Computed values

a regular Hf-O bond near the interface of HfO2 on GaN(0001) (1.4 Å into the amorphous HfO2 from interface 1, the Ga face, (0001), of GaN against HfO2, total charge 0, reaction: among the atoms of Hf-O + H2, a step that breaks H-H and forms O-H, Hf-H and Hf-H) was studied in r2SCAN meta-GGA (remark: one path at one site in one model; a more direct path may be much lower; only H's modes are counted; not checked against measurements), where its ZPE(TS) − ZPE(initial state), H isotope equals -0.085 eV, its ZPE correction to the forward barrier (D) equals -0.060 eV, its ΔZPE of the reverse barrier with hydrogen equals -0.113 eV, its zero-point energy correction to the reverse barrier for deuterium equals -0.080 eV, its ZPE(final state) − ZPE(initial state), H isotope equals 0.029 eV and its ZPE(final state) − ZPE(initial state), D isotope equals 0.020 eV.

The etch step (*N)2(*NH)Si(OH) + H2O(g) → (*N)2Si(OH)2···*NH2 (H2O adding across the Si-N back bond (to *NH), with a neighbouring group of the surface as the proton's relay) on amorphous Si<sub>3</sub>N<sub>4</sub> surface terminated with 4.3 NH<sub>2</sub> and 4.3 NH per nm² (reacting Si with initial Si–O 1.64 Å and Si–N 1.71, 1.79 and 1.86 Å, 1.16 nm² supercell) was studied in HSE06-D3(BJ)//r2SCAN+rVV10 (remark: not checked against measurements; one patch of a glass that a learned potential made; one site of one small amorphous model; the surface is metastable, as it has a lower form), where its initial-state adsorption energy E<sub>ad</sub> (negative for binding) equals -0.75 eV.

Within DD-RSH-CAM, a Sr<sub>Ge</sub> center in rutile GeO<sub>2</sub> in P4<sub>2</sub>/mnm is found to have a Sr–O nearest-neighbour bond length for charge 0 of 2.19 Å, an off-center displacement of Sr (charge state 0) of 0.34 Å, a Sr–O nearest-neighbour bond length for charge -1 of 2.17 Å, an off-center displacement of Sr (charge state -1) of 0.31 Å, a Sr–O nearest-neighbour bond length for charge -2 of 2.18 Å and an off-center displacement of Sr (charge state -2) of 0.20 Å.

O-vacancy defect near the interface between Al<sub>2</sub>O<sub>3</sub> and Si(001) (depth 0.5 Å in the amorphous Al<sub>2</sub>O<sub>3</sub> from interface 2, the bottom (001) face of Si against Al<sub>2</sub>O<sub>3</sub>, site with 1 Al + 1 Si neighbours) was studied in r2SCAN meta-GGA (remark: one site in one model; one charge is only metastable; includes a wider rearrangement of the stack; the same calculation in HSE06 missed its lab check), where its +1/0 trap level above the silicon valence band edge equals -1.24 eV.